ordered In₀.₅Al₀.₅P (P3m1, trigonal), neutral point defect Al_P (next to 4 Al), 32 atoms per supercell, pure elements as reference; PBE (remark: doubtful); formation enthalpy 3.7 eV
hafnium(IV) silicate (Cmmm, orthorhombic), point defect P_O (next to 1 Si), 6.25% P-doped; HSE06+D3(BJ)-ATM; calculated highest occupied to lowest unoccupied eigenvalue gap 1.748 eV; net spin magnetisation per cell 1 μB; largest local magnetic moment (spin contribution) 0.286 μB
ScZrGa₂Ge₂ (Amm2, orthorhombic), (010) surface plane, d_slab = 5.8 Å; LDA (remark: doubtful); mean density of states in a window of roughly ±0.2 eV centred on EF 0.532 states/eV per atom
AgCuIn₄ (I422, tetragonal), (100) surface plane, d_slab = 10.3 Å; PBE+D3(BJ); mean density of states in a window of roughly ±0.2 eV centred on EF 0.493 states/eV per atom
BaAlSi (P-6m2, hexagonal), point defect Ga_Si, 25% Ga-doped; rSCAN; mean density of states in a window of roughly ±0.4 eV centred on EF 0.473 states/eV per atom
SnC (Fm-3m), (001) surface, 4.7 Å film; PBEsol; surface formation energy 0.9 J/m2
Ba₂SrHf₃O₉ (P2/m, monoclinic), neutral point defect V_O (site 3 of 4), supercell size: 30 atoms; PBEsol; average outward displacement of the defect's nearest neighbors -0.022 Å; largest atomic shift in the host crystal 0.255 Å
Nb₄CN₃ (Pm-3m, cubic); MACE-MPA-0 (machine-learned potential); volume per atom 11 Å³ per atom
elemental silicon-XII, neutral point defect V_Si (site 2 of 2), -1% biaxial strain in the (0001) plane, 32-atom supercell; PBEsol; average outward displacement of the defect's nearest neighbors -0.004 Å; largest atomic shift in the host crystal 0.740 Å
Ni₄ZnCdO₈ (I-4, tetragonal); PBEsol+U; net magnetic moment μ 0.3 μ_B/atom
Si3GeSn2 (P3m1); SevenNet-0 (machine-learned potential); C44 2.12 GPa
ordered Mg₀.₅Zn₀.₅O (P3m1, trigonal), (11-20) surface plane, d_slab = 9.9 Å; LDA (remark: doubtful: it includes the strain energy of another functional's geometry); surface formation energy 1.3 J/m2
Hf4C3N (P4/mmm), Cl substituting for N, under +1.6% of biaxial strain in the (001) plane, 1 in 4; PBEsol (remark: doubtful: it includes the strain energy of another functional's geometry); substitutional energy 3.2 eV
Al₂BN₃, 2D form; PET-MAD-S 1.6 (machine-learned potential); ΔHf -1.1 eV per atom
BaSrTiPbO₆ (Cm, monoclinic); PBEsol (remark: doubtful); hole eff. mass (directional harmonic avg.) 2.141 m₀
1T-FeCl2 (P-3m1), sheet, 1 layer; rev-vdW-DF2; vacuum work function 5.7 eV
monoclinic aluminum orthoniobate (C2/m, monoclinic), (100) surface plane, d_slab = 5.8 Å; vdW-DF-cx; ionisation energy 7.5 eV
AgAuCd₂Sb₂ (P-4m2, tetragonal); PET-OMAD-S (machine-learned potential); volume per atom 23 Å³ per atom
Ir₂PtCoSi₄ (Pm, monoclinic); PBEsol; volume per atom 14 Å³ per atom
ordered Cd₀.₅Hg₀.₅Te (R3m, rhombohedral); PBE; lattice parameter a 4.687 Å; length of lattice vector c 22.91 Å; density 6.496 g/cm³; average nearest-neighbor distance ⟨dNN⟩ 2.864 Å; minimum interatomic distance 2.860 Å
Mg2CdAg3 (P-3m1); PET-MAD-S 1.6 (machine-learned potential); volume per atom 18 Å³ per atom
TiNiSi4 (R-3m), neutral Ti-on-Si antisite (7-fold site), 24-atom cell; PBEsol; mean density of states in a window of roughly ±0.4 eV centred on EF 0.533 states/eV per atom
Hf₂N₂O (C2/c, monoclinic), (001) surface plane, d_slab = 9.6 Å; LAK; calculated energy gap 0.8 eV
CoAg (P-6m2, hexagonal), (11-20) surface plane, d_slab = 5.3 Å; PBEsol; mean density of states in a window of roughly ±0.2 eV centred on EF 1.064 states/eV per atom; spin polarisation near the Fermi level -64.34 %; largest local magnetic moment (spin contribution) 1.793 μB